Simulation summary

- carborundum (P3m1), n-type conduction: r²SCAN with spin–orbit coupling 300 K Seebeck coefficient when doped to 1e+20 carriers per cubic centimeter -112 uV/K